Computed values

| Formula | Symmetry | Functional | Reflectivity for light of wavelength 450 nm [%] | Reflectivity for light of wavelength 550 nm [%] | Reflectivity for light of wavelength 633 nm [%] | Reflectivity for light of wavelength 650 nm [%] |
|---|---|---|---|---|---|---|
| RhAgZn6 | Pmm2, #25 | r²SCAN | 51 | 56 | 62 | 63 |
| PaOTe | P4/nmm, #129 | r²SCAN+rVV10 | 37 | 35 | 32 | 31 |
| YRhB4 | Pbam | r²SCAN | 43 | 41 | 43 | 43 |
| fluorite-type terbium dihydride | - | r²SCAN | 29 | 22 | 9 | 6 |
| Hf3AuC | Cmcm | r²SCAN | 41 | 50 | 54 | 54 |
| LaY2Ga4 | Immm, #71 | r²SCAN | 41 | 41 | 50 | 51 |
| Zr3AuO | Cmcm, #63 | r²SCAN | 53 | 57 | 56 | 57 |
| Ba2BiZnO5 | Cmc21 | r²SCAN | 15 | 15 | 14 | 15 |
| ScMg4Pt5 | P4/mmm | r²SCAN | 58 | 66 | 69 | 69 |
| V2WSi2 | P4/mbm, #127 | r²SCAN | 46 | 49 | 53 | 53 |
| W2CoRh | P4/mmm, #123 | r²SCAN | 56 | 61 | 61 | 61 |
| ScZrN2 | R-3m, #166 | r²SCAN | 11 | 60 | 83 | 85 |
| YPd2In2 | P4/nmm, #129 | r²SCAN | 41 | 47 | 61 | 64 |
| Zr6Zn5In | Immm | r²SCAN | 54 | 55 | 56 | 55 |
| AlGe | Imm2, #44 | r²SCAN | 44 | 42 | 53 | 54 |
| Ba3Sn9Bi2 | Immm, #71 | r²SCAN | 65 | 64 | 64 | 64 |